Simulation summary

[r²SCAN+rVV10] triclinic Sr3Ge2O7 in P-1: magnetic moment = 0.00 μ_B/atom
[r²SCAN] cubic antiperovskite Ba3SnO: magnetic moment = 0.00 μ_B/atom
[HSE] orthorhombic Bi2GeO5 in Cmc2_1: magnetic moment = 0.00 μ_B/atom
[r²SCAN+rVV10] trigonal zirconium tungstate in P-3m1: magnetic moment = 0.00 μ_B/atom
[r²SCAN+rVV10] triclinic Bi24AuSb7S48 in P1: magnetic moment = 0.00 μ_B/atom
[r²SCAN] monoclinic Hg4SeS3 in C2: magnetic moment = 0.00 μ_B/atom
[r²SCAN] monoclinic V5Se8 in C2/m: magnetic moment = 0.69 μ_B/atom
[r²SCAN] hexagonal YRh3 in P6_3/mmc: magnetic moment = 0.00 μ_B/atom